Computed values

## intermetallic CoPdNi in P$\bar{3}$m1
PBE results
total magnetic moment per atom: 0.90 μB per atom

## ordered Fe$_2$Sb$_{0.5}$P$_{0.5}$ in P4mm
PBE results
formation energy from the elements: -0.06 eV atom⁻¹